Calculated properties

We ran HSE06 on r2SCAN geometries on the 24 Zn atoms in amorphous InGaZnO4 of low density (5.53 g/cm³) (defect-free, quenched sample 6) (remark: such values missed their lab check; a learned potential made the glass) and found that its average magnitude of the ⁶⁷Zn quadrupole coupling constant C_Q over all Zn atoms is 23.4 MHz, its mean absolute ⁶⁷Zn quadrupolar coupling constant C_Q over the 20 sites coordinated by 4 O atoms is 24.5 MHz and its mean absolute ⁶⁷Zn quadrupolar coupling constant C_Q over the 4 sites coordinated by 5 O atoms is 17.9 MHz. We ran transition-state theory on optB88-vdW//r2SCAN+rVV10 on the reaction [C4H10N]H* + HfCp(NMe2)3 → [C4H10N]Hf(C5H5)(NMe2)2* + HNMe2 (HfCp(NMe2)3 = (cyclopentadienyl)tris(dimethylamido)hafnium) at a full inhibitor layer of butylamine (bound by BuNH2 → C4H11N*; 1.7 per nm²) on amorphous Si$_{3}$N$_{4}$ surface with 4.3 NH$_{2}$ nm⁻² and 4.3 NH nm⁻² (10 Pa gas pressure, 1.16 nm² cell) (remark: not checked against measurements; a product has no bond to the surface, and might desorb; an unconfirmed saddle; its edge-sharing tetrahedra may be unusually reactive; one patch of a glass that a learned potential made; other bonds change too; the slab has a lower form; with estimated vibrations) and found that its log k$_{b}$ (base 10, backward reaction, s⁻¹) at 250 °C is 9.6. When cleavage of hydrogen from surface-bound CH$_{3}$CH, with CH$_{3}$C and H both staying adsorbed, on θ-CuAl$_{2}$(001) terminated by aluminum is calculated with rev-vdW-DF2 (remark: not checked against measurements), the ΔE$_{rxn}$ (species adsorbed separately) is 0.38 eV. We ran HSE06 (partly with r2SCAN force constants) + T-matrix and Boltzmann transport on O$_{C}$ in carbon (space group Fd-3m) (q = -2, no scattering by free electrons or holes) (remark: the same calculation in r2SCAN missed its lab check on dopants that give free carriers; from a small supercell, whose images affect the defect strongly) and found that its lattice thermal conductivity κ$_{L}$ (300 K, 1e17 defects/cm³) is 2600 W/(m K), its κ$_{lat}$(300 K) at a defect concentration of 1×10¹⁸ cm⁻³ is 2450 W/(m K), its lattice thermal conductivity (LTC) with 1 × 10^19 defects/cm^3 at T = 300 K is 1720 W/(m K), its phonon thermal conductivity at 300 K and a defect density of 1 × 10²⁰ cm⁻³ is 739 W/(m K) and its phonon heat conductivity for 1 × 10²¹ defects per cubic centimeter at 300 K is 276 W/(m K). We ran r2SCAN+rVV10//rev-vdW-DF2 on the dissociation of adsorbed CHOH into adsorbed HCO and H on Ru(0001) (remark: the same calculation in rev-vdW-DF2 missed its lab check) and found that its E$_{TS}$ − E$_{IS}$, with the adsorbed reactant as initial state is 0.82 eV. We ran r2SCAN+rVV10 on the reaction O-H* + Ru(tmm)(CO)3 → O-Ru(CO)3(tmm·H)* (Ru(tmm)(CO)3 = tricarbonyl(trimethylenemethane)ruthenium) at a full inhibitor layer of (dimethylamino)trimethylsilane (bound by SiMe3(NMe2) + H* → SiC3H9* + C2H7N; 2.7 per nm²) on native oxide of molybdenum, modeled as amorphous MoO$_{3}$ with 4.1 OH per nm² (surface cell area 1.46 nm²) (remark: not checked against measurements; a surface atom is drawn up, over an unknown barrier; one patch of a glass that a learned potential made) and found that its energy change of reaction from isolated reactants to adsorbed products is -0.14 eV. We ran RPBE//r2SCAN+rVV10 on the reaction O-H* + (O)2Zr(NMe2)2* → (O)3Zr(NMe2)* + HNMe2 (later ligand exchange; following O-H* + Zr(NMe2)4 → O-Zr(NMe2)3* + HNMe2 and then O-H* + O-Zr(NMe2)3* → (O)2Zr(NMe2)2* + HNMe2; the grafted Zr is bonded to four O of the surface) on hydroxylated monoclinic ZrO2(-111), with 4.5 bridging OH per nm² (1.33 nm² cell) (remark: not checked against measurements; may be largely strain) and found that its energy required to desorb the gaseous product is 0.91 eV. When the aqueous oxidation of the Si-Si bond of Si(OH)-Si under the dimer of a nine-atom cage cut from Si(100) and capped with H (a cluster model of silicon) by peracetic acid (concerted oxidation pathway, an alternative to the lowest one located, 3 additional explicit waters, etchant concentration 1 mol/L) is calculated with LC-ωPBE-D3(BJ)/SMD//B3LYP-D4 (remark: this method missed its lab check), the free energy of activation ΔG$_{act}$ (25 °C, max. rise from reactants or any prior minimum) is 97.0 kJ mol⁻¹. When the ligand redistribution MoI$_{4}$(g) + AlH$_{3}$(g) → MoHI$_{3}$(g) + AlH$_{2}$I(g) is calculated with PW6B95-D3(BJ)//ωB97X-D3(BJ) (remark: not checked against measurements), the enthalpy of reaction at 298 K is -13.7 kJ mol⁻¹. When dissociative electron ionisation of an isolated FSO3H molecule giving neutral OSFO2, H⁺ and 2 outgoing electrons (parent molecule: fluorosulfonic acid) is calculated with PBE0-D3(BJ)//ωB97X-D3(BJ) (remark: not checked against measurements), the thermochemical onset at 0 K is 18.08 eV. When SiH$_{2}$ on fluorinated m-HfO$_{2}$(-111), surface F density 18.3 × 10¹⁴ cm⁻² (molecular adsorbate, areal density 0.76 nm⁻²) is calculated with r2SCAN+rVV10 (remark: the surface is metastable, as it has a lower form; a bond of the surface opens), the net Bader charge of the adsorbate is 1.78 e and the vacuum level shift ΔE$_{vac}$ due to adsorption is -1.15 eV. We ran B3LYP-D4/C-PCM with no outer waters on [GeF$_{3}$]− in water (trigonal pyramidal, S = 0) and found that its zero-point vibrational energy (ZPVE) is 12.3 kJ mol⁻¹, its harmonic ν$_{s}$(Ge–L) is 506 cm-1 and its co-ordination number of the germanium centre is 3. We ran RPBE//rev-vdW-DF2 on the dissociation of adsorbed CH$_{3}$N(CH$_{3}$)CH$_{2}$C(CH$_{3}$)(O)O into adsorbed CH$_{3}$N(CH$_{3}$)CH$_{2}$C(CH$_{3}$)O and O on Cu(111) and found that its E$_{TS}$ − E$_{IS}$, with the adsorbed reactant as initial state is 0.27 eV. We ran B2GP-PLYP-D3(BJ)//ωB97X-D3(BJ) on the gas-phase dissociative electron attachment e⁻ + acnac → CH3C(O)CHC(CH3)N + CH3⁻ (parent molecule: the neutral radical of the 4-methylamino-3-penten-2-onato ligand) (remark: not checked against measurements; spin-contaminated) and found that its thermochemical onset at 0 K is 3.02 eV. We ran binary-encounter-Bethe (BEB) theory on Hartree-Fock orbitals with an ωB97M-V threshold on gaseous SnH3(OH) (name: trihydrido(hydroxo)tin) (remark: not checked against measurements) and found that its total electron ionization (EI) cross-section maximum is 6.61 Å² and its electron energy at the ionization cross section maximum is 71 eV. When MoOF$_{5}$²⁻ (aq) (octahedral coordination, spin doublet) is calculated with ωB97M-V/SMD//B3LYP-D4 with no outer waters, the Mo charge in Knizia's intrinsic atomic orbital scheme is 1.95 e, the average IAO charge per F ligand is -0.66 e, the intrinsic atomic orbital (IAO) partial charge of the oxo ligand is -0.63 e and the electron spin population at the molybdenum centre is 0.94. When a free-standing (100) film of 2 cation layers cut from cubic (fluorite, Fm-3m) CeO2 (bare) is calculated with r2SCAN+rVV10 (remark: this method missed its lab check; it may have no barrier to the lower form; only metastable), the cation interlayer relaxation Δd_1,2 vs. bulk (counted from the higher-E$_{vac}$ surface) is -1.1 %. When the reaction O-H* + Hf(OiPr)4 → O-Hf(OiPr)3* + iPrOH (first ligand exchange) on α-cristobalite SiO2(101) with 4.9 single silanols per nm² (1.63 nm² cell) is calculated with ωB97M-V//r2SCAN+rVV10 (remark: not checked against measurements), the adsorption energy before reaction, E(adsorbed) − E(separated) is -1.70 eV, the reaction energy with both reactants and products at infinite separation is -1.44 eV, the energy of the adsorbed products relative to the separated reactants, before desorption is -2.39 eV and the energy required to desorb the gaseous product is 0.95 eV. When a pair of neutral V and W atoms in vacuum (lowest potential curve found, separated-atom asymptote set to zero) is calculated with scalar-relativistic MP2 (remark: not checked against measurements; lacks spin-orbit coupling, which matters here; less sure, as one determinant describes the pair poorly), the interatomic potential at 2 Å is -1.939 eV. We ran r2SCAN+rVV10 on rs-AlN doped with 4.17 cation% Ti and 4.17 anion% C (cell and ions relaxed to zero stress, single Al$_{46}$Ti$_{2}$C$_{2}$N$_{46}$ SQS cell) and found that its mean Bader net atomic charge on aluminum is 2.54 e, its mean Bader net atomic charge on titanium is 2.02 e, its mean Bader net atomic charge on nitrogen is -2.51 e and its mean Bader net atomic charge on carbon is -2.74 e. When the reaction SiHCl3(g) → SiHCl2* + Cl* (dissociative adsorption) at the two atoms of one dimer (bare Si and bare Si) on otherwise H-terminated Si$_{0.75}$Ge$_{0.25}$(001)-(2×1), coherently strained to Si (−1.0% strain) (2.36 nm² supercell) is calculated with r2SCAN+rVV10 (remark: this method missed its lab check on barriers; one random arrangement of the alloy), the ΔE‡ (from the adsorbed state) is 0.19 eV, the energy of the transition state above the separated reactants is -0.15 eV, the reverse barrier is 2.25 eV and the overall reaction barrier, maximum energy rise from any state to a subsequent state is 0.19 eV. We ran binary-encounter-Bethe (BEB) theory on Hartree-Fock orbitals with an ωB97M-V threshold on gaseous MoHF4 (name: tetrafluorohydridomolybdenum) (remark: not checked against measurements; Hartree-Fock's electronic state may differ from DFT's) and found that its total electron ionization (EI) cross-section maximum is 7.58 Å² and its electron energy at the ionization cross section maximum is 119 eV. When electron-impact cracking of Zr(NCO)$_{4}$ gas to Zr(NCO)$_{3}$⁺ + NCO + 2e⁻ is calculated with ωB97M-V//ωB97X-D3(BJ) (remark: not checked against measurements), the thermochemical onset at 0 K is 12.37 eV. When the gas-phase ligand exchange IrCp(CO)2 + AlCl3 → IrCl(CO)2 + AlCpCl2 is calculated with PBE0-D3(BJ) on a saddle from the learned potential OrbMol-v2 (remark: not checked against measurements; DFT didn't confirm this saddle), the TS electronic energy relative to the isolated reactants (singlet surface, step 1 of 2) is 30.6 kJ mol⁻¹. We ran ωB97M-V/SMD//B3LYP-D4 on the aqueous cleavage of the Si-F bond of Si(OSiH3)(OH)2-F (a cluster model of fluorinated SiO2) by OH⁻ (3 further explicit waters, etchant at 1 mol/L, associative path) (remark: this method missed its lab check) and found that its ΔE‡_elec(gas) contribution to ΔG‡ (25 °C) is 68.1 kJ mol⁻¹, its ΔΔG‡_solv (continuum model, 25 °C) is -17.0 kJ mol⁻¹, its vibrational zero-point term in the activation Gibbs energy at T = 25 °C is -5.8 kJ mol⁻¹, its thermal contribution to the activation enthalpy (excluding zero-point energy) at 25 °C is -4.2 kJ mol⁻¹ and its ΔG‡ − ΔH‡ at 25 °C (entropic term, −TΔS‡) is 9.0 kJ mol⁻¹. When an In atom (bonded to 6 O; 2.68 Å from the defect) at interstitial H (charge +1; as a hydroxyl; nearest metals Ga at 2.4 Å, In at 2.6 Å, In at 2.7 Å, In at 2.9 Å and In at 3.0 Å) in amorphous In-Ga-Zn oxide (In:Ga:Zn = 1:2:1) is calculated with LAK on r2SCAN geometries (remark: such values missed their lab check, which had only other elements; a learned potential made the glass), the quadrupole coupling constant C_Q of ¹¹⁵In is -131 MHz. We ran CCSD(T)//PBE0-D3(BJ) on the gas-phase reaction SeH(OEt) → Se + EtOH (remark: not checked against measurements; the products need a change of spin) and found that its ΔH^‡(298 K), single step is 162.4 kJ mol⁻¹. We ran HISS on an undercoordinated Ge site (one dangling bond, three bonds to Ge) occupied by P instead of Ge near the interface between a film of Al$_{2}$O$_{3}$ and its Ge(001) substrate (0.5 Å inside the Ge from interface 2, where its bottom (001) surface meets Al$_{2}$O$_{3}$) (remark: one site in one model; not checked against measurements) and found that its passivation reaction energy (negative if exothermic) exchanging atoms with black P and Ge (Fermi level at mid-gap of Ge) is -0.79 eV. When the reaction Ta(Cp)* → Ta* + (Cp)* on Si-terminated TaSi2(10-12) is calculated with rev-vdW-DF2 (remark: this method missed its lab check; the saddle has no imaginary mode on a rigid slab; DFT didn't follow the whole path; the top lies below the separated reactants or products), the E$_{TS}$ − E$_{IS}$, with the adsorbed reactant as initial state is 2.32 eV. When the gas-phase dissociative ionization e⁻ + GaCl2(NEtMe) → GaCl(NEtMe)⁺ + Cl + 2 e⁻ is calculated with PBE0-D3(BJ)//ωB97X-D3(BJ) (remark: not checked against measurements), the thermochemical onset at 0 K is 11.21 eV. When C$_{i}$ in cubic yttria is calculated with HSE (remark: a lower state may be missing; a charge may not be stable; the host's gap may be too narrow; this method missed its lab check), the (0/1+) thermodynamic transition level above the valence band edge is 3.56 eV, the (0/1+) thermodynamic transition level below the conduction band edge is 2.10 eV, the (1-/0) thermodynamic transition level above the valence band edge is 3.63 eV and the (1-/0) thermodynamic transition level below the conduction band edge is 2.03 eV. When a free-standing 0.39 nm thick (100) film of Ir (space group Fm-3m) (2 atomic layers) is calculated with RPBE on rescaled r2SCAN geometries (remark: not checked against measurements; the relaxation wasn't fully converged), the energy ΔE above the bulk crystalline phase (T = 0 K) is 1.238 eV per atom and the excess energy normalized by the nominal surface area at 0 K is 2.62 J m-2.